Simulation summary

crystal & space group & case & functional & result & experimental value \\
\hline
tetragonal MoNi$_4$ & I4/m & ε$_{biax}$ = -3% in the (001) plane & DFT-HSE06 & frequency of the lowest Γ-point optical mode (negative values denote imaginary frequencies) 188.6 cm^-1 & - \\
β-molybdenum disilicide & P6$_2$22 & ε$_{biax}$ = +1.2% in the (10$\bar{1}$0) plane & DFT-r2SCAN & frequency of the lowest Γ-point optical mode (negative values denote imaginary frequencies) 197.5 cm^-1 & - \\
tetragonal CsCd$_4$P$_3$ & P4/mmm & - & DFT-PBEsol & frequency of the lowest Γ-point optical mode (negative values denote imaginary frequencies) 38.95 cm^-1 & - \\
2H-SiC & P63mc & +1.5% shear strain between [1-100] and [0001] & DFT-r2SCAN & frequency of the lowest Γ-point optical mode (negative values denote imaginary frequencies) 271.3 cm^-1; mean phonon thermal conductivity κ$_{ph}$ at a temperature of 300 K 471.9 W/(m K); κ$_{lat}$ ⊥ c at 300 K 493.2 W/(m K); lattice contribution to the c-axis thermal conductivity at 300 K 429.4 W/(m K); average κ$_L$ at 300 K (isotopically pure) 532.6 W/(m K) & unstrained SiC (4H, P63mc): thermal conductivity 345 W/(m K) (single crystal, along c, 300 K, semi-insulating); unstrained SiC (6H, P63mc): thermal conductivity 490 W/(m K) (single crystal, in the basal plane, 300 K, high purity); unstrained SiC (hexagonal (listed as wurtzite), P63mc): thermal conductivity 4.9 W/(cm K) \\
tetragonal PtNi$_2$Al & I$\bar{4}$m2 & - & DFT-r2SCAN & frequency of the lowest Γ-point optical mode (negative values denote imaginary frequencies) -223.4 cm^-1 & - \\
tetragonal Zr$_2$VC$_2$N & I4/mmm & - & MACE-MPA-0 (machine-learned potential) & frequency of the lowest Γ-point optical mode (negative values denote imaginary frequencies) -198.1 cm^-1 & - \\
trigonal KLiPdCl$_6$ & P312 & - & PET-OMat-S (machine-learned potential) & frequency of the lowest Γ-point optical mode (negative values denote imaginary frequencies) 42.43 cm^-1 & - \\
cubic Sr$_4$Zn & Pm$\bar{3}$m & - & DFT-HSE06 & frequency of the lowest Γ-point optical mode (negative values denote imaginary frequencies) 36.84 cm^-1 & - \\